DFT results

According to PBE0-D3(BJ)//ωB97X-D3(BJ), dissociative electron attachment to gas-phase MoO2Cl(OH) forming OH⁻ and MoO2Cl (remark: not checked against measurements) has a thermodynamic energy threshold E_thr at 0 K of 2.94 eV.
At the ωB97M-V//ωB97X-D3(BJ) level, the gas-phase dissociative ionization e⁻ + PbMe → Pb⁺ + CH3 + 2 e⁻ (remark: not checked against measurements) shows a thermodynamic energy threshold E_thr at 0 K of 8.55 eV.
At the r2SCAN-D4//ωB97X-D3(BJ) level, the gas-phase dissociative ionization e⁻ + iBu → iPr⁺ + CH2 + 2 e⁻ (parent molecule: isobutyl radical) (remark: not checked against measurements) shows a thermodynamic energy threshold E_thr at 0 K of 11.23 eV.
At the PBE0-D3(BJ)//ωB97X-D3(BJ) level, the gas-phase ion-pair formation e⁻ + SiF2(OSiMe3) → SiF(OSiMe3)⁺ + F⁻ + e⁻ (remark: not checked against measurements) shows a thermodynamic energy threshold E_thr at 0 K of 10.24 eV.